Calculated properties

Crystal	Space group	Theory	Result
Y8As4PS3	R-3m	r²SCAN	free-carrier plasma frequency 4.61 eV; Fermi-surface rms average of vF 8.58 ×10⁵ m/s; product of electrical resistivity ρ and carrier mean free path λ 20.2 ×10⁻¹⁶ Ω m²; ωp,min 4.59 eV; maximum Drude plasma frequency 4.66 eV; resistivity × MFP along the best axis 20.1 ×10⁻¹⁶ Ω m²
RhAg2Au8	C2/m	r²SCAN	free-carrier plasma frequency 5.17 eV; Fermi-surface rms average of vF 7.21 ×10⁵ m/s; product of electrical resistivity ρ and carrier mean free path λ 14.2 ×10⁻¹⁶ Ω m²; ωp,min 4.65 eV; maximum Drude plasma frequency 5.52 eV; resistivity × MFP along the best axis 12.5 ×10⁻¹⁶ Ω m²
CeNi4B	P6/mmm	r²SCAN	free-carrier plasma frequency 2.40 eV; Fermi-surface rms average of vF 1.86 ×10⁵ m/s; product of electrical resistivity ρ and carrier mean free path λ 18.1 ×10⁻¹⁶ Ω m²; ωp,min 1.88 eV; maximum Drude plasma frequency 3.18 eV; resistivity × MFP along the best axis 11.6 ×10⁻¹⁶ Ω m²
intermetallic HfTa2Ga	Cmcm	r²SCAN	free-carrier plasma frequency 4.26 eV; Fermi-surface rms average of vF 3.91 ×10⁵ m/s; product of electrical resistivity ρ and carrier mean free path λ 11.6 ×10⁻¹⁶ Ω m²; ωp,min 2.77 eV; maximum Drude plasma frequency 5.62 eV; resistivity × MFP along the best axis 6.72 ×10⁻¹⁶ Ω m²
Sr2IrPdIn4	Amm2	r²SCAN	free-carrier plasma frequency 3.92 eV; Fermi-surface rms average of vF 5.89 ×10⁵ m/s; product of electrical resistivity ρ and carrier mean free path λ 19.5 ×10⁻¹⁶ Ω m²; ωp,min 3.27 eV; maximum Drude plasma frequency 4.35 eV; resistivity × MFP along the best axis 15.9 ×10⁻¹⁶ Ω m²
intermetallic Hf5ZnIn4	P4/mmm	r²SCAN	free-carrier plasma frequency 4.44 eV; Fermi-surface rms average of vF 5.14 ×10⁵ m/s; product of electrical resistivity ρ and carrier mean free path λ 14.0 ×10⁻¹⁶ Ω m²; ωp,min 2.73 eV; maximum Drude plasma frequency 5.08 eV; resistivity × MFP along the best axis 10.9 ×10⁻¹⁶ Ω m²
SrPdCuP2 (strontium palladium copper phosphide)	I-4m2	r²SCAN	free-carrier plasma frequency 4.36 eV; Fermi-surface rms average of vF 7.40 ×10⁵ m/s; product of electrical resistivity ρ and carrier mean free path λ 19.2 ×10⁻¹⁶ Ω m²; ωp,min 4.29 eV; maximum Drude plasma frequency 4.49 eV; resistivity × MFP along the best axis 17.9 ×10⁻¹⁶ Ω m²
LaRuCuGa2	P4/nmm	r²SCAN	free-carrier plasma frequency 4.24 eV; Fermi-surface rms average of vF 4.72 ×10⁵ m/s; product of electrical resistivity ρ and carrier mean free path λ 14.3 ×10⁻¹⁶ Ω m²; ωp,min 3.56 eV; maximum Drude plasma frequency 4.54 eV; resistivity × MFP along the best axis 12.4 ×10⁻¹⁶ Ω m²
intermetallic Pd12Cu6Ga	R-3	r²SCAN	free-carrier plasma frequency 3.44 eV; Fermi-surface rms average of vF 3.08 ×10⁵ m/s; product of electrical resistivity ρ and carrier mean free path λ 17.5 ×10⁻¹⁶ Ω m²; ωp,min 3.00 eV; maximum Drude plasma frequency 4.18 eV; resistivity × MFP along the best axis 12.5 ×10⁻¹⁶ Ω m²
Ti6CoP2	P-62m	r²SCAN	free-carrier plasma frequency 2.06 eV; Fermi-surface rms average of vF 2.08 ×10⁵ m/s; product of electrical resistivity ρ and carrier mean free path λ 26.7 ×10⁻¹⁶ Ω m²; ωp,min 1.37 eV; maximum Drude plasma frequency 3.00 eV; resistivity × MFP along the best axis 13.4 ×10⁻¹⁶ Ω m²
LaNi2Ga2	I4/mmm	r²SCAN	free-carrier plasma frequency 4.85 eV; Fermi-surface rms average of vF 4.25 ×10⁵ m/s; product of electrical resistivity ρ and carrier mean free path λ 9.72 ×10⁻¹⁶ Ω m²; ωp,min 4.70 eV; maximum Drude plasma frequency 5.14 eV; resistivity × MFP along the best axis 9.55 ×10⁻¹⁶ Ω m²
intermetallic UFe4Al8	I4/mmm	r²SCAN	free-carrier plasma frequency 2.45 eV; Fermi-surface rms average of vF 2.53 ×10⁵ m/s; product of electrical resistivity ρ and carrier mean free path λ 22.1 ×10⁻¹⁶ Ω m²; ωp,min 2.39 eV; maximum Drude plasma frequency 2.58 eV; resistivity × MFP along the best axis 20.0 ×10⁻¹⁶ Ω m²
YMg4Ag	Pmma	r²SCAN	free-carrier plasma frequency 3.98 eV; Fermi-surface rms average of vF 5.36 ×10⁵ m/s; product of electrical resistivity ρ and carrier mean free path λ 18.0 ×10⁻¹⁶ Ω m²; ωp,min 3.32 eV; maximum Drude plasma frequency 4.71 eV; resistivity × MFP along the best axis 14.1 ×10⁻¹⁶ Ω m²
intermetallic Mg2NiIn3	Cmcm	r²SCAN	free-carrier plasma frequency 4.21 eV; Fermi-surface rms average of vF 7.84 ×10⁵ m/s; product of electrical resistivity ρ and carrier mean free path λ 23.2 ×10⁻¹⁶ Ω m²; ωp,min 3.62 eV; maximum Drude plasma frequency 4.97 eV; resistivity × MFP along the best axis 17.3 ×10⁻¹⁶ Ω m²
Cr2Ni5Rh	Immm	r²SCAN	free-carrier plasma frequency 4.84 eV; Fermi-surface rms average of vF 2.92 ×10⁵ m/s; product of electrical resistivity ρ and carrier mean free path λ 6.93 ×10⁻¹⁶ Ω m²; ωp,min 4.69 eV; maximum Drude plasma frequency 4.93 eV; resistivity × MFP along the best axis 6.57 ×10⁻¹⁶ Ω m²
NbMn2	Fd-3m	r²SCAN	free-carrier plasma frequency 1.69 eV; Fermi-surface rms average of vF 1.25 ×10⁵ m/s; product of electrical resistivity ρ and carrier mean free path λ 26.5 ×10⁻¹⁶ Ω m²